At the r2SCAN level, Sr6SeSTe4 (space group C2/m, monoclinic) shows a calculated density of 4.576 g/cm3, a mean nearest-neighbour (NN) spacing of 3.224 angstrom, a unit-cell parameter a of 24.02 angstrom, a lattice parameter b of 4.606 angstrom, a unit-cell edge length c of 7.977 angstrom and a lattice angle β of the conventional cell of 109.4 deg.

According to r2SCAN, trigonal magnesium cadmium mercury sulfide Mg$_2$Cd$_3$HgS$_6$ (space group No. 156) has a calculated density of 4.386 g/cm3, a mean nearest-neighbour (NN) spacing of 2.499 angstrom, a unit-cell parameter a of 4.114 angstrom, a unit-cell edge length c of 20.11 angstrom and an average S-site bond length (4 nearest neighbors) of 2.519 angstrom.

According to r2SCAN, RbScGeBr5Cl (space group P1) has a calculated density of 3.300 g/cm3, a mean nearest-neighbour (NN) spacing of 2.693 angstrom, a unit-cell parameter a of 6.984 angstrom, a lattice parameter b of 6.992 angstrom, a unit-cell edge length c of 7.523 angstrom and a mean interatomic distance between chlorine and its 2 nearest neighbouring atoms of 2.595 angstrom.

According to PBEsol, monoclinic Ni-Cu-Ag compound Ni$_2$CuAg$_5$ (space group No. 10) has a calculated density of 10.33 g/cm3, a mean nearest-neighbour (NN) spacing of 2.668 angstrom, a unit-cell parameter a of 4.738 angstrom, a lattice parameter b of 2.757 angstrom, a unit-cell edge length c of 9.022 angstrom and a lattice angle β of the conventional cell of 100.7 deg.